Calculated properties

According to r²SCAN, Sc$_3$Ga$_2$Al (Cmmm, orthorhombic) has an average Bader volume of Sc of 12.4 Å³, an average Bader volume of Ga of 25.4 Å³ and an average Bader volume of Al of 24.9 Å³. According to r²SCAN, MnP$_3$ (Pnma, orthorhombic) has a (ρλ)_max (worst transport axis) of 68.9 ×10⁻¹⁶ Ω m². According to r²SCAN, Mg$_2$Rh$_2$Ge$_3$ (C2/m, monoclinic) has a mean ε2 over 800–2500 nm (interband only, no Drude term) of 26. According to r²SCAN, Ti2Ni2Ga (P4/mbm) (remark: metallic, and in good metals electrons carry most of the heat) has a B/G ratio of 2.22, a P-wave velocity V$_P$ of 6.18 km s⁻¹, a transverse acoustic velocity of 3.28 km s⁻¹, an average sound velocity of 3.66 km s⁻¹, a θ$_{Debye}$ of 457 K and a minimum lattice thermal conductivity κ$_{min}$ of 1.2 W/(m·K).